First-principles data

r2SCAN predicts that a Ga atom (bonded to 5 O; to 4 O without the defect; 3.61 Å from the defect) at interstitial H (charge +1; as a hydroxyl; nearest metals Ga at 2.3 Å, Ga at 2.4 Å, Ga at 2.7 Å, Ga at 2.9 Å and Ga at 3.1 Å) in amorphous gallium zinc oxide with an atomic Ga:Zn ratio of 5:1 (remark: such values missed their lab check; a learned potential made the glass) has a ⁷¹Ga quadrupolar coupling constant C_Q of -17.1 MHz and an electric field gradient asymmetry parameter of 0.65. LAK on r2SCAN geometries gives a Ga atom (bonded to 4 O; 2.71 Å from the defect) at interstitial H (charge -1; as H on metal; nearest metals Ga at 1.7 Å, Ga at 1.8 Å, Ga at 2.7 Å, Ga at 3.2 Å and Ga at 3.2 Å) in amorphous In-Ga oxide (In:Ga = 1:5) (remark: such values missed their lab check; a learned potential made the glass; usually not the lowest form at this charge; the sign means little, as η is near 1) a ⁷¹Ga quadrupolar coupling constant C_Q of 11.9 MHz. HSE06 on r2SCAN geometries predicts that a Ga atom (with a share of the trapped electrons; neighbours O at 1.87, 1.91 and 1.91 Å; nearest metal Ga at 2.52 Å; 2.47 Å from the defect) at interstitial H (charge -1; as a hydroxyl; nearest metals Zn at 2.3 Å, Ga at 2.5 Å, Ga at 3.1 Å, Zn at 3.4 Å and Ga at 3.4 Å) in amorphous gallium zinc oxide with an atomic Ga:Zn ratio of 2:1 (remark: such values missed their lab check; a learned potential made the glass; metals trap two of the electrons) has a ⁷¹Ga quadrupolar coupling constant C_Q of -17.7 MHz and an electric field gradient asymmetry parameter of 0.56. LAK on r2SCAN geometries gives a Ga atom (bonded to 4 O; 2.94 Å from the defect) at interstitial H (charge -1; as H on metal; nearest metals Ga at 1.7 Å, In at 1.9 Å, In at 2.4 Å, Ga at 2.9 Å and Ga at 3.4 Å) in amorphous indium gallium oxide with an atomic In:Ga ratio of 1:2 (remark: such values missed their lab check; a learned potential made the glass; usually not the lowest form at this charge; the sign means little, as η is near 1) a ⁷¹Ga quadrupolar coupling constant C_Q of 9.9 MHz.